Computed values

[r2SCAN+rVV10//rev-vdW-DF2] CH3C(O)O_ads on iridium (111) (remark: the same calculation in rev-vdW-DF2 missed its lab check): formation energy (gas-phase references: CH4, H2O, H2) = 1.43 eV
[ωB97M-V//r2SCAN+rVV10] AlCl3 adsorbed on fluorinated hexagonal La2O3(0001), with 15.0 F per nm², adsorbed without dissociation, 0.83/nm² (remark: not checked against measurements; one of several forms of this termination; counts from the monomer, though the vapour can be largely dimers; the surface is metastable, as it has a lower form; a bond of the surface opens): adsorption energy (negative if bound) = -2.49 eV
[RPBE + defect scattering theory] Cu (Fm-3m), Y_{Cu}: dilute-limit defect resistivity per at.% = 7.89 μΩ cm per at.%
[PBEsol] wurtzite GaN with 33.3% La on the cation sublattice, (0001) epitaxial film, -3% biaxial strain, alloy modeled by one Ga32La16N48 SQS (remark: not checked against measurements): vL along c at constant D = 5.75 km s⁻¹